Calculated properties

hexagonal AlN (P63mc) with Tl substituting for 2.78% of the Al atoms (1.3×10²¹ cm⁻³), periodic charge-neutral doping, pristine r2SCAN lattice constants, SOC not included; LAK on r²SCAN geometries (remark: not checked against measurements); computed mean energy of the Tl s level in the gap (above the valence band edge) 4.70 eV; computed bottom of the Tl s level in the gap (above the valence band edge) 4.41 eV; computed top of the Tl s level in the gap (above the valence band edge) 4.82 eV; filling of the Tl s level in the gap 0.0 %; share on Tl of the Tl s level in the gap 40 %